Simulation summary

transition-state theory on HSE06-D3(BJ)//r2SCAN+rVV10 gives the reaction acetone → C3H6O* (in which the surface's O-Si bond parts) on amorphous SiO2 surface with an OH density of 4.1 nm⁻² (1.45 nm² supercell, gas pressure 10 Pa) (remark: r2SCAN+rVV10 missed its lab check on sticking probabilities; one patch of a glass that a learned potential made; the slab has a lower form; with estimated vibrations) a Arrhenius activation energy of the reaction from the adsorbed state (250 °C) of 2.18 eV, a log10 of the rate constant of the reaction from the adsorbed state in s⁻¹ (250 °C) of -9.7, a log10 of the reverse rate constant in s⁻¹ (250 °C) of -8.6 and a log10 of the reaction probability per collision (250 °C) of -16.6.